First-principles data

Task: estimate the transition-state theory on r²SCAN+rVV10 result for the reaction O-H* + RuCp2 → O-Ru(C5H5)* + CpH (RuCp2 = bis(cyclopentadienyl)ruthenium) on β-Si3N4(0001) with 6.0 OH and 6.0 NH per nm² (1.50 nm² cell, gas at 10 Pa) (remark: not checked against measurements; the slab has a lower form).
Answer: kB T² d ln k_des/dT for the gaseous product at 250 °C 1.51 eV, log10 of the attempt frequency for desorption of the volatile product in s⁻¹ at 250 °C 19.0 and log10 of the first-order rate constant for desorption of the gaseous product in s⁻¹ at 250 °C 4.4

Task: estimate the transition-state theory on optB88-vdW//r²SCAN+rVV10 result for the reaction O-[C3H9Si]* + MoOF4 → O-MoOF3* + [C3H9Si]F at a full inhibitor layer of (dimethylamino)trimethylsilane (bound by SiMe3(NMe2) + H* → SiC3H9* + C2H7N; 2.8 per nm²) on a-SiO₂ slab with 4.1 surface OH per nm² (1.45 nm² surface unit cell, gas-phase pressure of 10 Pa) (remark: not checked against measurements; one patch of a glass that a learned potential made; the separated products may be too high; the slab has a lower form; with estimated vibrations).
Answer: kB T² d ln k_des/dT for the gaseous product at 400 °C 0.96 eV and log10 of the first-order rate constant for desorption of the gaseous product in s⁻¹ at 400 °C 11.8

Task: estimate the transition-state theory on ωB97M-V//r²SCAN+rVV10 result for the reaction O-H* + AlMe3 → O-AlMe2* + CH4 (AlMe3 = trimethylaluminium) at a full inhibitor layer of acetic acid (bound by AcOH + OH* → C2H3O2* + H2O; 5.4 per nm²), less one molecule per cell, on amorphous Al2O3 with 7.2 OH per nm² (1.11 nm² cell, gas at 10 Pa) (remark: not checked against measurements; one patch of a glass that a learned potential made; the reference layer relaxed to a lower form; the slab has a lower form; with estimated vibrations).
Answer: kB T² d ln k_des/dT for the gaseous product at 250 °C 0.03 eV and log10 of the first-order rate constant for desorption of the gaseous product in s⁻¹ at 250 °C 12.8

Task: estimate the transition-state theory on rev-vdW-DF2//r²SCAN+rVV10 result for the reaction OH* + BuPO3H2 → O2P(OH)Bu* + H2O (BuPO3H2 = butylphosphonic acid) on amorphous HfO2 with 6.7 OH per nm² (1.19 nm² cell, gas at 10 Pa) (remark: not checked against measurements; one patch of a glass that a learned potential made; with estimated vibrations).
Answer: kB T² d ln k_des/dT for the gaseous product at 250 °C 0.44 eV and log10 of the first-order rate constant for desorption of the gaseous product in s⁻¹ at 250 °C 12.7

Task: estimate the transition-state theory on r²SCAN+rVV10 result for the reaction [C4H9S]* + MoO2Cl2 → Cl* + [C4H9S]MoO2Cl at a full inhibitor layer of butanethiol (bound by BuSH + OH* → C4H9S* + H2O; 2.7 per nm²) on amorphous TiO2 with 4.1 OH per nm² (1.46 nm² cell, gas at 10 Pa) (remark: not checked against measurements; in the adsorbed product the ligand only bridges to the surface; one patch of a glass that a learned potential made; with estimated vibrations).
Answer: kB T² d ln k_des/dT for the gaseous product at 400 °C 1.43 eV, log10 of the attempt frequency for desorption of the volatile product in s⁻¹ at 400 °C 19.5 and log10 of the first-order rate constant for desorption of the gaseous product in s⁻¹ at 400 °C 8.8

Q: What does transition-state theory on r²SCAN+rVV10 give for the reaction C5HF6O2* + H2O → Hhfac + OH* at a full inhibitor layer of hexafluoroacetylacetone (enol) (bound by Hhfac → C5HO2F6* + ½ H2; 2.7 per nm²) on bare Cu(111) slab (1.48 nm² surface unit cell, gas-phase pressure of 10 Pa) (remark: this method missed its lab check on layers' densities and losses)?
A: The kB T² d ln k_des/dT for the gaseous product at 250 °C is 0.68 eV, the log10 of the attempt frequency for desorption of the volatile product in s⁻¹ at 250 °C is 19.6, the log10 of the first-order rate constant for desorption of the gaseous product in s⁻¹ at 250 °C is 13.0 and the log10 of the reactive sticking probability at 250 °C is -6.3.

Q: What does transition-state theory on HSE06-D3(BJ)//r²SCAN+rVV10 give for the reaction O-H* + HfCl4 → O-HfCl3* + HCl on amorphous Si₂N₂O substrate exposing 1.7 NH₂, 3.4 OH and 3.4 NH sites per square nanometer (1.18 nm² surface unit cell, gas-phase pressure of 10 Pa) (remark: not checked against measurements; its edge-sharing tetrahedra may be unusually reactive; one patch of a glass that a learned potential made; the adsorbed by-product has given its proton to another atom; the slab has a lower form)?
A: The kB T² d ln k_des/dT for the gaseous product at 250 °C is 0.59 eV and the log10 of the first-order rate constant for desorption of the gaseous product in s⁻¹ at 250 °C is 10.5.

Task: estimate the transition-state theory on ωB97M-V//r²SCAN+rVV10 result for the reaction C5H13O3Si* + H* → C5H14O3Si at a full inhibitor layer of trimethoxy(propyl)silane (bound by Si(nPr)(OMe)3 + H* → SiC5H13O2* + CH4O; 1.6 per nm²) on a-Ta₂O₅ slab with 4.7 surface OH per nm² (lateral cell area: 1.27 nm²) (remark: r2SCAN+rVV10 missed its lab check on layers' densities and losses; one patch of a glass that a learned potential made; other bonds change too; the slab has a lower form).
Answer: kB T² d ln k_des/dT for the gaseous product at 250 °C 1.91 eV and log10 of the first-order rate constant for desorption of the gaseous product in s⁻¹ at 250 °C 2.8

Task: estimate the transition-state theory on optB88-vdW//r²SCAN+rVV10 result for the reaction OH* + aniline → NHPh* + H2O on hydroxylated wurtzite ZnO(0001), with 5.6 bridging OH per nm² (1.08 nm² cell, gas at 10 Pa) (remark: not checked against measurements; the polar slab has an unscreened field).
Answer: kB T² d ln k_des/dT for the gaseous product at 250 °C 0.92 eV and log10 of the first-order rate constant for desorption of the gaseous product in s⁻¹ at 250 °C 7.6

Q: What does transition-state theory on rev-vdW-DF2//r²SCAN+rVV10 give for the reaction [C4H10O3P]H* + Hf(NMe2)4 → [C4H10O3P]Hf(NMe2)3* + HNMe2 (Hf(NMe2)4 = tetrakis(dimethylamido)hafnium) at a full inhibitor layer of butylphosphonic acid (bound by BuPO3H2 → PC4H10O3* + ½ H2; 5.7 per nm²), less one molecule per cell, on bare Ru(0001) slab (1.57 nm² surface unit cell, gas-phase pressure of 10 Pa) (remark: not checked against measurements; a chelated product may be lower; a product has no bond to the surface, and might desorb; the reference layer relaxed to a lower form; the separated products may be too high; with estimated vibrations)?
A: The kB T² d ln k_des/dT for the gaseous product at 250 °C is 0.80 eV and the log10 of the first-order rate constant for desorption of the gaseous product in s⁻¹ at 250 °C is 10.4.

Q: What does transition-state theory on ωB97M-V//r²SCAN+rVV10 give for the reaction N-H* + HfCl4 → N-HfCl3* + HCl on AlN(0001) with three NH₂ and one NH₃ per four surface Al atoms (1.00 nm² surface unit cell, gas-phase pressure of 10 Pa) (remark: not checked against measurements; the polar slab has an unscreened field)?
A: The kB T² d ln k_des/dT for the gaseous product at 250 °C is 0.33 eV and the log10 of the first-order rate constant for desorption of the gaseous product in s⁻¹ at 250 °C is 11.7.

Q: What does transition-state theory on optB88-vdW//r²SCAN+rVV10 give for the reaction O-H* + Ru(EtCp)2 → O-Ru(EtCp)* + EtCpH (Ru(EtCp)2 = bis(ethylcyclopentadienyl)ruthenium) on a-InGaZnO₄ slab with 6.9 surface OH per nm² (1.16 nm² surface unit cell, gas-phase pressure of 10 Pa) (remark: not checked against measurements; one patch of a glass that a learned potential made; the slab has a lower form)?
A: The kB T² d ln k_des/dT for the gaseous product at 250 °C is 1.65 eV and the log10 of the first-order rate constant for desorption of the gaseous product in s⁻¹ at 250 °C is 3.5.

Q: What does transition-state theory on rev-vdW-DF2//r²SCAN+rVV10 give for the reaction [C2H5O]* + HfCp2Me2 → Me* + [C2H5O]Hf(C5H5)2Me (HfCp2Me2 = bis(cyclopentadienyl)dimethylhafnium) at a full inhibitor layer of ethanol (bound by EtOH → C2H5O* + ½ H2; 6.7 per nm²), less one molecule per cell, on bare W(110) (1.48 nm² cell, gas at 10 Pa) (remark: not checked against measurements; the reference layer relaxed to a lower form; the separated products may be too high; with estimated vibrations)?
A: The kB T² d ln k_des/dT for the gaseous product at 250 °C is 0.99 eV and the log10 of the first-order rate constant for desorption of the gaseous product in s⁻¹ at 250 °C is 11.8.

Q: What does transition-state theory on rev-vdW-DF2//r²SCAN+rVV10 give for the reaction O-H* + SiMe2(NMe2)2 → O-SiMe2(NMe2)* + HNMe2 (with further changes of bonds; SiMe2(NMe2)2 = bis(dimethylamino)dimethylsilane) on amorphous WO₃ with 4.1 × 10¹⁴ OH/cm² (model of W native oxide) (1.46 nm² surface unit cell, gas-phase pressure of 10 Pa) (remark: not checked against measurements; one patch of a glass that a learned potential made; other bonds change too)?
A: The kB T² d ln k_des/dT for the gaseous product at 250 °C is 0.33 eV and the log10 of the first-order rate constant for desorption of the gaseous product in s⁻¹ at 250 °C is 13.0.